Calculated properties

Q: What does PBEsol give for As₃B₇P₂Sb₂ (space group R3m)?
A: The Debye temperature from elastic wave velocities is 649.5 K.

Q: What does r2SCAN give for AlNO₄ (space group P2₁)?
A: The electron effective mass is 0.55 m_e.

Task: estimate the PET-OMAD-S (machine-learned potential) result for SiTiZr (space group P4/nmm).
Answer: volume per atom 17 Å3/atom

Q: What does DD-RSH-CAM+SOC give for Hf3SnO8 (space group C2/m)?
A: The theoretical electronic band gap is 5.9 eV.

Q: What does r2SCAN give for NO₂ScZn₂ (space group Cmc2₁) (on the lattice of Zn2GaNO2)?
A: The lowest q = 0 optical phonon frequency ν_opt (minus sign if imaginary) is 102.0 1/cm.

Task: estimate the PBEsol result for C₅Si₄Ti (space group I4̄m2).
Answer: theoretical electronic band gap 0.9 eV

Task: estimate the HSEsol result for KErS2 (space group R-3m) (remark: not the ground state).
Answer: theoretical electronic band gap 3.0 eV

Task: estimate the DD-r2SCANH result for AgInTe2 (space group I-42m).
Answer: theoretical minimum vertical band gap 1.980 eV
As measured, AgInTe2 (I-42d) has a smallest direct gap of 1.12 eV (300 K, absorption).

Q: What does LDA give for Mg2CdI6 (space group C2/m)?
A: The electron effective mass is 0.57 m_e.

Q: What does r2SCAN+D3(BJ)-ATM give for alpha-silicon nitride?
A: The average high-frequency dielectric constant is 4.016, the directionally averaged long-wavelength refractive index is 2.004 and the linear birefringence (e-ray index minus o-ray index) is -0.013.
When it is measured, the refractive index is 2.1 (α, single crystal). When Si3N4 (amorphous) is measured, the electronic permittivity is 3.8.

Task: estimate the r2SCAN+D3(BJ) result for mercuric oxide (space group P3₂21) (remark: without LO-TO splitting).
Answer: highest phonon wavenumber at q = 0 (without LO–TO splitting) 592 1/cm

Q: What does AM05 give for cubic calcium metagermanate perovskite (space group Pm3̄m) (remark: doubtful)?
A: The low-frequency dielectric constant is 80.
Measurements on CaGeO3 (perovskite, Pnma) find a static permittivity of 25 (approximate, decompressed high-pressure phase, infrared reflectivity).

Task: estimate the PBEsol result for CuHfTi (space group I4mm) (+1.5% uniaxial strain along [100]).
Answer: volume per atom 17 Å3/atom

Task: estimate the r2SCAN+D3(BJ) result for Pd4Se3S5 (space group P3m1).
Answer: volume per atom 18 Å3/atom

Task: estimate the r2SCAN result for Cu₂MnNi (space group I4/mmm) (remark: without LO-TO splitting).
Answer: highest phonon wavenumber at q = 0 (without LO–TO splitting) 270 1/cm

Task: estimate the optB88-vdW result for C₄Mo₃Nb₅ (space group Cm) (remark: doubtful: it includes the strain energy of another functional's geometry).
Answer: formation energy referenced to the P3̄m1 phases of Mo₂C and Nb₂C -30.79 meV atom⁻¹

Q: What does SCAN+rVV10 give for Ge₃Si₂Sn₃ (space group P3m1)?
A: The formation energy per atom is 0.1 eV atom⁻¹.

Q: What does PBEsol give for Pb₄S₃Se (space group P4/mmm)?
A: The volume per atom is 26 Å3/atom.

Task: estimate the rVV10 result for γ′-Fe₃NPd.
Answer: magnetic moment 1.6 μB per atom

Q: What does HSE06 give for Zr6CoSe2 (space group P-62m)?
A: The density of electronic states g(E) within roughly 0.2 eV on either side of the Fermi level is 0.425 states/eV per atom.

Q: What does LAK give for Al₆CoLa (space group P4/mmm)?
A: The density of electronic states g(E) within roughly 0.2 eV on either side of the Fermi level is 0.400 states/eV per atom.

Q: What does r2SCAN give for CdHgS₂ (space group I4̄2d)?
A: The formation energy per atom is -0.5 eV atom⁻¹.

Q: What does HSE06 give for TiPt6Pd (space group P4/mmm) (-1% biaxial strain in the (001) plane)?
A: The volume per atom is 15 Å3/atom.

Q: What does r2SCAN+D3(BJ) give for Se₆Ti₂Zr (space group R3̄) (+4.5% biaxial strain in the (0001) plane, other dimensions held)?
A: The lowest q = 0 optical phonon frequency ν_opt (minus sign if imaginary) is 28.47 1/cm.

Q: What does HSE06 give for TaRhNi4 (space group F-43m)?
A: The density of electronic states g(E) within roughly 0.2 eV on either side of the Fermi level is 0.624 states/eV per atom.

Q: What does PET-MAD-S 1.6 (machine-learned potential) give for cooperite (platinum(II) sulfide) (+0.75% shear strain between [110] and [001])?
A: The lowest q = 0 optical phonon frequency ν_opt (minus sign if imaginary) is 106.8 1/cm.

Task: estimate the PBEsol result for HfIn₆Sc₄Ti (space group I4/mmm) (+2.25% biaxial strain in the (001) plane, other dimensions held).
Answer: lowest q = 0 optical phonon frequency ν_opt (minus sign if imaginary) 63.83 1/cm

Task: estimate the PBEsol result for TlAsF6 (space group R-3m).
Answer: volume per atom 16 Å3/atom

Q: What does HSE06 give for Cu₂S₂SnTe₂Zn (space group Fmm2) (at 4 GPa)?
A: The volume per atom is 23 Å3/atom.

Task: estimate the r2SCAN result for In4B2As3Sb3 (space group P3m1).
Answer: lowest q = 0 optical phonon frequency ν_opt (minus sign if imaginary) 23.94 1/cm

Task: estimate the PBEsol result for AlFeLa₂O₆ (space group I4/m) (remark: not the ground state; without LO-TO splitting).
Answer: highest phonon wavenumber at q = 0 (without LO–TO splitting) 717 1/cm

Task: estimate the PBEsol result for AgSiZr (space group P6̄m2).
Answer: density of electronic states g(E) within roughly 0.2 eV on either side of the Fermi level 0.511 states/eV per atom, ⟨vF⟩ 2.780 10⁵ m/s, arithmetic mean of the Voigt and Reuss shear moduli 62.83 GPa, Young's modulus (Voigt–Reuss–Hill average) 164.2 GPa, C11 237.0 GPa and C12 126.2 GPa